DFT results

When the reaction [C2H5O]* + HfCp(NMe2)3 → NMe2* + [C2H5O]Hf(C5H5)(NMe2)2 (HfCp(NMe2)3 = (cyclopentadienyl)tris(dimethylamido)hafnium) at a full inhibitor layer of ethanol (bound by EtOH → C2H5O* + ½ H2; 5.7 per nm²) on clean Ru(0001) surface (supercell area 1.57 nm², p_gas = 10 Pa) is calculated with transition-state theory on r2SCAN+rVV10 (remark: not checked against measurements; a lower path may exist; an inhibitor lifts off the surface, over an unknown barrier; from a constrained structure, not a true saddle; with estimated vibrations), the lg(r_net / s⁻¹) per site, competing pathways excluded, T = 150 °C is -18.1, the lg(r_net / s⁻¹) per site, competing pathways excluded, T = 250 °C is -16.0 and the lg(r_net / s⁻¹) per site, competing pathways excluded, T = 350 °C is -14.5.

When the reaction OH* + aniline → NHPh* + H2O on amorphous Si2N2O (1.7 NH2/nm², 3.4 OH/nm², 3.4 NH/nm²) (supercell area 1.18 nm², p_gas = 10 Pa) is calculated with transition-state theory on optB88-vdW//r2SCAN+rVV10 (remark: r2SCAN+rVV10 missed its lab check on sticking probabilities; its edge-sharing tetrahedra may be unusually reactive; one patch of a glass that a learned potential made; the slab has a lower form; with estimated vibrations), the lg(r_net / s⁻¹) per site, competing pathways excluded, T = 150 °C is -10.4, the lg(r_net / s⁻¹) per site, competing pathways excluded, T = 250 °C is -8.6, the lg(r_net / s⁻¹) per site, competing pathways excluded, T = 350 °C is -7.3 and the lg(r_net / s⁻¹) per site, competing pathways excluded, T = 450 °C is -6.4.

When the reaction Mo(C6H6)2 → C12H11Mo* + H* (by C-H scission) at a full inhibitor layer of acetylacetone (enol) (bound by Hacac → C5H7O2* + ½ H2; 2.7 per nm²) on clean W(110) surface (supercell area 1.48 nm², p_gas = 10 Pa) is calculated with transition-state theory on optB88-vdW//r2SCAN+rVV10 (remark: not checked against measurements; a structure isn't fully relaxed; assumes that the H is carried off; from a constrained structure, not a true saddle; the top may be a constrained point on the way into the layer; with estimated vibrations), the lg(r_net / s⁻¹) per site, competing pathways excluded, T = 150 °C is -31.4, the lg(r_net / s⁻¹) per site, competing pathways excluded, T = 250 °C is -25.7 and the lg(r_net / s⁻¹) per site, competing pathways excluded, T = 350 °C is -21.8.

We ran transition-state theory on ωB97M-V//r2SCAN+rVV10 on the reaction OH* + imidazole → N2C3H3* + H2O on a-SiO2 slab with 4.1 surface OH per nm² (supercell area 1.45 nm², p_gas = 10 Pa) (remark: r2SCAN+rVV10 missed its lab check on sticking probabilities; one patch of a glass that a learned potential made; the adsorbed and transition states count from slightly different forms of the surface; the reference surface relaxed to a lower form; the slab has a lower form) and found that its lg(r_net / s⁻¹) per site, competing pathways excluded, T = 150 °C is -13.3, its lg(r_net / s⁻¹) per site, competing pathways excluded, T = 250 °C is -9.8, its lg(r_net / s⁻¹) per site, competing pathways excluded, T = 350 °C is -8.4 and its lg(r_net / s⁻¹) per site, competing pathways excluded, T = 450 °C is -7.4.

We ran transition-state theory on rev-vdW-DF2//r2SCAN+rVV10 on the reaction [C6H6N]* + MoCp2H2 → H* + [C6H6N]MoH(C5H5)2 (MoCp2H2 = bis(cyclopentadienyl)dihydridomolybdenum) at a full inhibitor layer of aniline (bound by aniline → C6H6N* + ½ H2; 4.5 per nm²) on bare TiN(100) (1.78 nm² cell, gas at 10 Pa) (remark: not checked against measurements; from a constrained structure, not a true saddle; its electronic state is in doubt; the final products' energy is unknown; with estimated vibrations) and found that its lg(r_net / s⁻¹) per site, competing pathways excluded, T = 150 °C is -56.8, its lg(r_net / s⁻¹) per site, competing pathways excluded, T = 250 °C is -46.2 and its lg(r_net / s⁻¹) per site, competing pathways excluded, T = 350 °C is -38.9.

When the reaction Mo(PhEt)2 → Mo(PhEt)* + PhEt (Mo(PhEt)2 = bis(ethylbenzene)molybdenum) at a full inhibitor layer of acetic acid (bound by AcOH + NH2* → C2H3O2* + NH3; 4.3 per nm²), less one molecule per cell, on amorphous Si3N4 surface with 4.3 NH2 nm⁻² and 4.3 NH nm⁻² (supercell area 1.16 nm², p_gas = 10 Pa) is calculated with transition-state theory on r2SCAN+rVV10 (remark: not checked against measurements; from a constrained structure, not a true saddle; its edge-sharing tetrahedra may be unusually reactive; one patch of a glass that a learned potential made; other bonds change too; the slab has a lower form; the true top may be higher; with estimated vibrations), the lg(r_net / s⁻¹) per site, competing pathways excluded, T = 150 °C is -15.6, the lg(r_net / s⁻¹) per site, competing pathways excluded, T = 250 °C is -13.3 and the lg(r_net / s⁻¹) per site, competing pathways excluded, T = 350 °C is -11.7.

We ran transition-state theory on rev-vdW-DF2//r2SCAN+rVV10 on the reaction MoO2Cl2 → MoO2Cl2* (between the inhibitors) at a full inhibitor layer of C6H6 (bound by C6H6 → C6H5* + ½ H2; 2.6 per nm²) on bare Mo(110) (1.54 nm² cell, gas at 10 Pa) (remark: not checked against measurements; from a constrained structure, not a true saddle; the inhibitors move aside, over an unknown barrier; the product can fall back, so it assumes a further step that takes 1 s; the top may be a constrained point on the way into the layer; with estimated vibrations) and found that its lg(r_net / s⁻¹) per site, competing pathways excluded, T = 250 °C is 2.0, its lg(r_net / s⁻¹) per site, competing pathways excluded, T = 400 °C is -1.6 and its lg(r_net / s⁻¹) per site, competing pathways excluded, T = 550 °C is -3.9.

When the reaction Mo(MeCp)(CO)2(NO) → Mo(MeCp)(CO)(NO)* + CO (Mo(MeCp)(CO)2(NO) = dicarbonyl(methylcyclopentadienyl)(nitrosyl)molybdenum) at a full inhibitor layer of acetic acid (bound by AcOH + OH* → C2H3O2* + H2O; 5.4 per nm²), less one molecule per cell, on a-Al2O3 slab with 7.2 surface OH per nm² (supercell area 1.11 nm², p_gas = 10 Pa) is calculated with transition-state theory on rev-vdW-DF2//r2SCAN+rVV10 (remark: not checked against measurements; one patch of a glass that a learned potential made; the reference layer relaxed to a lower form; the slab has a lower form; with estimated vibrations), the lg(r_net / s⁻¹) per site, competing pathways excluded, T = 150 °C is -32.4, the lg(r_net / s⁻¹) per site, competing pathways excluded, T = 250 °C is -26.7 and the lg(r_net / s⁻¹) per site, competing pathways excluded, T = 350 °C is -22.8.

When the reaction [CH3O3S]* + Hf(NMe2)4 → NMe2* + [CH3O3S]Hf(NMe2)3* (Hf(NMe2)4 = tetrakis(dimethylamido)hafnium) at a full inhibitor layer of methanesulfonic acid (bound by MeSO3H + OH* → CH3SO3* + H2O; 4.2 per nm²) on amorphous HfO2 with 6.7 OH per nm² (1.19 nm² cell, gas at 10 Pa) is calculated with transition-state theory on r2SCAN+rVV10 (remark: not checked against measurements; from a constrained structure, not a true saddle; in the adsorbed product the ligand only bridges to the surface; one patch of a glass that a learned potential made; the constraint may raise the top; the product can fall back, so it assumes a further step that takes 1 s; with estimated vibrations), the lg(r_net / s⁻¹) per site, competing pathways excluded, T = 150 °C is -30.3, the lg(r_net / s⁻¹) per site, competing pathways excluded, T = 250 °C is -28.5 and the lg(r_net / s⁻¹) per site, competing pathways excluded, T = 350 °C is -27.3.

We ran transition-state theory on optB88-vdW//r2SCAN+rVV10 on the reaction H2 → H* + H* on Co(0001), with a full layer of H in fcc hollows (0.84 nm² cell, gas at 10 Pa) (remark: r2SCAN+rVV10 missed its lab check on barriers; assumes that the H is carried off) and found that its lg(r_net / s⁻¹) per site, competing pathways excluded, T = 150 °C is -14.7, its lg(r_net / s⁻¹) per site, competing pathways excluded, T = 250 °C is -11.4, its lg(r_net / s⁻¹) per site, competing pathways excluded, T = 350 °C is -9.2 and its lg(r_net / s⁻¹) per site, competing pathways excluded, T = 450 °C is -7.5.

We ran transition-state theory on HSE06-D3(BJ)//r2SCAN+rVV10 on the reaction Hf(MeCp)2Me2 → Hf(MeCp)2Me* + Me* (opening one of the surface's Si-Si bonds; Hf(MeCp)2Me2 = dimethylbis(methylcyclopentadienyl)hafnium) on Si(100)-(2×1):H with one H per dimer atom (supercell area 1.18 nm², p_gas = 10 Pa) (remark: r2SCAN+rVV10 missed its lab check on sticking probabilities; a lower path may exist; a structure isn't fully relaxed; crowded by its periodic images; the product can fall back, so it assumes a further step that takes 1 s; with estimated vibrations) and found that its lg(r_net / s⁻¹) per site, competing pathways excluded, T = 150 °C is -15.4, its lg(r_net / s⁻¹) per site, competing pathways excluded, T = 250 °C is -12.8, its lg(r_net / s⁻¹) per site, competing pathways excluded, T = 350 °C is -11.1 and its lg(r_net / s⁻¹) per site, competing pathways excluded, T = 450 °C is -11.1.

When the reaction [C6H5N]H* + RuO4 → [C6H5N]ORuO2(OH)* at a full inhibitor layer of aniline (bound by aniline → C6H6N* + ½ H2; 5.4 per nm²), less one molecule per cell, on clean Cu(111) surface (supercell area 1.48 nm², p_gas = 10 Pa) is calculated with transition-state theory on r2SCAN+rVV10 (remark: not checked against measurements; the adsorbed precursor is ionized, so this holds only at about one per cell; with estimated vibrations), the lg(r_net / s⁻¹) per site, competing pathways excluded, T = 150 °C is -3.3, the lg(r_net / s⁻¹) per site, competing pathways excluded, T = 250 °C is -2.5 and the lg(r_net / s⁻¹) per site, competing pathways excluded, T = 350 °C is -2.0.